DFT results

bare α-quartz SiO2(0001), closed by siloxane bridges, etch step (*O)4Si + H2O(g) → (*O)3Si(OH) + *OH (H2O breaking the Si-O back bond), simulation cell of 1.44 nm² / rev-vdW-DF2//r2SCAN+rVV10 (remark: r2SCAN+rVV10 missed its lab check on barriers; a higher saddle may lie on the way) / E_a (from the adsorbed state): 2.35 eV / relative TS energy (separated reactants = 0): 2.17 eV / reverse activation barrier measured from an intermediate state: 0.58 eV
clean m-HfO2(-111), etch step *HfF + HF(g) → *HfF-F + H (on 1 O) (HF splitting its H-F bond; once the site has reacted with 1 HF), surface area of 1.31 nm² per cell / HSE06-D3(BJ)//r2SCAN+rVV10 (remark: not checked against measurements; a higher saddle may lie on the way; the saddle covers only a later part of the step) / activation energy referenced to the starting configuration of the path: 0.12 eV / transition-state energy vs. reactants at infinite separation: -1.32 eV
Si(100)-(2×1):H with one H per dimer atom, reaction Si-H* + SiH3Cl → Si-SiH3* + HCl, A = 1.18 nm² per cell / r2SCAN+rVV10 (remark: this method missed its lab check on barriers) / activation barrier relative to the adsorbed state: 1.83 eV / E_TS − E(separated reactants): 1.57 eV
amorphous Al2O3 with 7.2 OH per nm², reaction C2H5* + H2 → C2H6 + H* at a full inhibitor layer of iodoethane (bound by EtI + H* → C2H5* + HI; 4.5 per nm²), 1.11 nm² cell / optB88-vdW//r2SCAN+rVV10 (remark: r2SCAN+rVV10 missed its lab check on layers' densities and losses; one patch of a glass that a learned potential made; the slab has a lower form) / activation barrier relative to the adsorbed state: 3.48 eV / E_TS − E(separated reactants): 3.31 eV / overall reaction energy, separated reactants to separated products: -0.95 eV
Ir(111) (clean surface), reaction SiMe3(NMe2) → SiMe3* + NMe2* (SiMe3(NMe2) = (dimethylamino)trimethylsilane), A = 1.02 nm² per cell / RPBE//r2SCAN+rVV10 (remark: r2SCAN+rVV10 missed its lab check on barriers; a structure isn't fully relaxed) / activation barrier relative to the adsorbed state: 1.34 eV / E_TS − E(separated reactants): 2.01 eV
Mo(110) (clean surface), reaction CH3S* → CH3* + S* at a full inhibitor layer of methanethiol (bound by MeSH → CH3S* + ½ H2; 7.8 per nm²), A = 1.54 nm² per cell / rev-vdW-DF2//r2SCAN+rVV10 (remark: r2SCAN+rVV10 missed its lab check on layers' densities and losses) / activation energy: 0.63 eV
otherwise H-covered 4H-SiC(000-1), reaction CH3* → CH2* + H* (decomposition of an adsorbed fragment; the group's H moves to a surface C atom that is two bonds from its site) at two neighbouring top atoms (C-CH3 and bare C), 0.98 nm² cell / RPBE//r2SCAN+rVV10 (remark: r2SCAN+rVV10 missed its lab check on barriers) / activation barrier: 1.26 eV / E_a,rev: 1.39 eV
ZrO2(-111) in the monoclinic phase, hydroxylated with 4.5 bridge-site OH per nm², etch step *Zr + *OH + HCl(g) + H2O(g) → *Zr-Cl + H2O(g) + H2O(g) (HCl turning OH into H2O, with H2O as the proton's relay), surface area of 1.33 nm² per cell / r2SCAN+rVV10 (remark: not checked against measurements; no saddle was found) / activation energy referenced to the starting configuration of the path: 0.00 eV
amorphous TiO2 surface bearing 4.1 OH groups per nm², reaction C2H5O* + H2O → EtOH + OH* at a full inhibitor layer of ethanol (bound by EtOH + OH* → C2H5O* + H2O; 4.1 per nm²), A = 1.46 nm² per cell / optB88-vdW//r2SCAN+rVV10 (remark: r2SCAN+rVV10 missed its lab check on layers' densities and losses; one patch of a glass that a learned potential made) / activation barrier relative to the adsorbed state: 0.83 eV / E_TS − E(separated reactants): 0.05 eV / reaction energy with the products still adsorbed, referenced to the separated reactants: -0.27 eV / overall reaction energy, separated reactants to separated products: 0.48 eV / gaseous product desorption energy: 0.75 eV
NH2/NH-terminated β-Si3N4(0001) (6.0 NH2/nm², 6.0 NH/nm²), etch step (*N)ZrF3 + HF(g) → *NH + ZrF4(g) (HF breaking the last Zr-N back bond; once the site has reacted with 2 HF; Zr in place of the reacting Si atom; the site also has a dative bond to *NH2), simulation cell of 1.50 nm² / rev-vdW-DF2//r2SCAN+rVV10 (remark: r2SCAN+rVV10 missed its lab check on barriers; a lower adsorbed state, with the proton already passed, may exist) / E_a (from the adsorbed state): 0.97 eV
W(110) (clean surface), reaction Ru(EtCp)(dmpd) → Ru(dmpd)* + EtCp* (Ru(EtCp)(dmpd) = (2,4-dimethylpentadienyl)(ethylcyclopentadienyl)ruthenium), A = 1.13 nm² per cell / RPBE//r2SCAN+rVV10 (remark: r2SCAN+rVV10 missed its lab check on barriers; a higher saddle may lie on the way; crowded by its periodic images; the adsorbed molecule has a nearly broken bond; the saddle may be that of another motion) / activation barrier relative to the adsorbed state: 1.19 eV
bare IrO2(110) surface, etch step CF4(g) → CF3 (on 1 Ir and 1 O) + F (on 1 Ir) (CF4 breaking its C-F bond), surface area of 1.20 nm² per cell / RPBE//r2SCAN+rVV10 (remark: not checked against measurements; a structure isn't fully relaxed) / E_a from the adsorbed state: 1.37 eV / transition-state energy vs. reactants at infinite separation: 1.71 eV / overall barrier height, max(E_j − E_i) for state j after state i: 1.71 eV
otherwise clean Ge(001)-2×1, strained by −3.0% in its plane, reaction Cl* + H* → HCl(g) (recombinative desorption) at the two atoms of one dimer (Ge-Cl and Ge-H), 2.41 nm² cell / RPBE//r2SCAN+rVV10 (remark: r2SCAN+rVV10 missed its lab check on barriers) / activation barrier: 1.43 eV / activation energy of the reverse reaction starting from the adsorbed products: 0.16 eV / overall activation energy, largest rise from any state to a later one, with desorption included: 1.43 eV
AlN(0001), with NH2 on three in four of the top Al atoms and NH3 on the rest, carrying the product of N-H* + MoO2Cl2 → N-MoO2Cl* + HCl, reaction MoO2Cl* + H2 → MoHO2* + HCl, 1.00 nm² cell / optB88-vdW//r2SCAN+rVV10 (remark: not checked against measurements; the polar slab has an unscreened field; the precursor's own reaction is doubtful; the reference surface relaxed to a lower form) / activation barrier relative to the adsorbed state: 1.63 eV / E_TS − E(separated reactants): 1.51 eV / overall reaction energy, separated reactants to separated products: 1.81 eV / ΔE_r for non-interacting reactants going to non-interacting products, with the surface annealed: 1.56 eV
bare Co(0001), reaction MoOCl4 → MoOCl3* + Cl* (dissociative adsorption), 0.84 nm² cell / r2SCAN+rVV10 (remark: this method missed its lab check on barriers; a lower path may exist) / E_a from the adsorbed state: 0.12 eV / saddle-point energy relative to the separated reactants: -4.21 eV / E_a,rev: 0.29 eV / overall kinetic barrier (largest cumulative energy climb between any state and a later one): 0.12 eV
clean GaN(0001)-2×2 with Ga adatoms, reaction C3H8(g) → CH(CH3)2* + H* (dissociative adsorption; CH(CH3)2 goes to the Ga rest atom and H to the Ga adatom) at an adatom and the nearest rest atom (bare Ga and bare Ga), 1.05 nm² cell / RPBE//r2SCAN+rVV10 (remark: r2SCAN+rVV10 missed its lab check on barriers) / E_a from the adsorbed state: 1.90 eV / saddle-point energy relative to the separated reactants: 2.22 eV / E_a,rev: 1.43 eV / overall kinetic barrier (largest cumulative energy climb between any state and a later one): 2.22 eV
otherwise H-terminated Si(001)-(2×1) with nonrebonded SB steps, reaction CH3* + H* → CH4(g) (recombinative desorption) at two neighbouring atoms of a step's edge (Ge-CH3 and Ge-H), A = 4.73 nm² per surface cell / HSE06-D3(BJ)//r2SCAN+rVV10 with a CCSD(T) cluster correction (remark: r2SCAN+rVV10 missed its lab check on barriers; a spin crossing wasn't calculated; a state with two lone dangling bonds may have a lower, spin-polarized form) / activation barrier: 2.82 eV
Ru(0001) (clean surface), reaction C2H5S* → C2H5* + S* at a full inhibitor layer of ethanethiol (bound by EtSH → C2H5S* + ½ H2; 6.3 per nm²), A = 1.57 nm² per cell / optB88-vdW//r2SCAN+rVV10 (remark: r2SCAN+rVV10 missed its lab check on layers' densities and losses; its electronic state is in doubt) / activation energy: 0.84 eV
bare NiO(100) surface, etch step CF4(g) → CF3 (on 1 Ni and 1 O) + F (on 1 Ni) (CF4 breaking its C-F bond), surface area of 1.38 nm² per cell / r2SCAN+rVV10 (remark: not checked against measurements; its electronic state is in doubt; no Hubbard U) / E_a from the adsorbed state: 2.50 eV / transition-state energy vs. reactants at infinite separation: 2.16 eV / reverse reaction barrier: 2.49 eV / overall barrier height, max(E_j − E_i) for state j after state i: 2.50 eV
amorphous InGaZnO4 with 6.9 OH groups per square nanometer, reaction O-SiH2(NHtBu)* + H2O → O-SiH2(OH)* + tBuNH2 (co-reactant's ligand exchange; following O-H* + SiH2(NHtBu)2 → O-SiH2(NHtBu)* + tBuNH2; the grafted Si is bonded to one O of the surface), A = 1.16 nm² per surface cell / r2SCAN+rVV10 (remark: this method missed its lab check on barriers; one patch of a glass that a learned potential made) / E_a from the adsorbed state: 0.45 eV / saddle-point energy relative to the separated reactants: -0.26 eV / activation energy of the reverse reaction starting from the adsorbed products: 0.77 eV / overall activation energy, largest rise from any state to a later one, with desorption included: 0.61 eV
otherwise hydrogen-terminated silicon (001)-(2×1) with one tin atom in the nearest equivalent top site not bonded to the reaction site, reaction Cl* + H* → HCl(g) (recombinative desorption) at the two atoms of one dimer (Si-Cl and Si-H), A = 2.36 nm² per surface cell / r2SCAN+rVV10 (remark: this method missed its lab check on barriers; no saddle was found) / activation barrier: 3.07 eV
amorphous Ta2O5, reaction Ta-O + NH3 → Ta-NH2 + H-O of one molecule with one Ta-O bond, at one 2.04 Å bond picked for a low transition state, with the attacked Ta bonded to 6 O, and the leaving O to 2 Ta at an angle of 110° to the bond / r2SCAN+rVV10 (remark: barely checked against measurements; a learned potential made the glass; other bonds change too; probably about 0.2 eV too low, to judge by coupled cluster on molecules; the search is unsure in glasses with a metal; includes the molecule's move from another atom, where it may react more easily; the attacked bond doesn't fully break) / activation energy E_a from the lowest-energy pre-reaction state at the bond: 0.67 eV
(010) YF3 surface, ligand transfer F* + AlCl(CH3)2 → CH3* + AlFCl(CH3), which hands CH3 to a top Y atom (originally bonded to 8 F), surface area of 1.66 nm² per cell / ωB97M-V//r2SCAN+rVV10 (remark: r2SCAN+rVV10 missed its lab check on barriers; a higher saddle may lie on the way; a lower path may exist) / E_a from the adsorbed state: 1.51 eV / transition-state energy vs. reactants at infinite separation: -0.05 eV / E_a,rev (from the adsorbed products): 1.13 eV / overall energy barrier, desorption included (largest energy rise from any state to any later state): 2.52 eV